{"compound": "monoclinic InBiS2", "space_group": "C2/m", "system": "(010)-oriented surface, film thickness 3.7 Å", "method": "DFT-PBEsol", "ionization energy [eV]": 5.3}
{"compound": "α-AgGaO2", "system": "lead replacing gallium, 1/13 substitution", "method": "DFT (LDA)", "calculated gap between filled and empty levels [eV]": 0.000}
{"compound": "orthorhombic HfFeIr2CoNiGa2", "space_group": "I212121", "method": "BEEF-vdW", "remark": "doubtful: it includes the strain energy of another functional's geometry", "energy of mixing from HfFeIr2Co2Ga2 and HfFeIr2Ni2Ga2 in the P-4m2 structure [meV/atom]": -1.760}
{"compound": "CeH2P2O6", "system": "tantalum replacing cerium in a sheet, 1/4 substitution", "method": "GAM", "substitution energy [eV]": 0.3}
{"compound": "BaPdAs", "system": "(11-20) film, about 9 Å thick, with Co for the outermost Pd", "method": "vdW-DF2", "density of states within about 0.2 eV of the Fermi level [states/eV per atom]": 0.869, "spin polarisation near the Fermi level [%]": -19.38, "largest spin moment on one atom [μB]": 1.462}
{"compound": "orthorhombic ScHI2", "space_group": "Cmcm", "method": "DFT (LDA)", "remark": "doubtful", "mean electron mass [m_e]": 1.08}
{"compound": "tetragonal TiSnTe4", "space_group": "I-4", "system": "indium replacing tin, 1/5 substitution", "method": "DFT-r2SCAN", "substitution energy [eV]": 0.0}
{"compound": "Ag6SnSb", "space_group": "P4/mmm", "method": "DFT (LDA)", "density of states within about 0.4 eV of the Fermi level [states/eV per atom]": 0.279}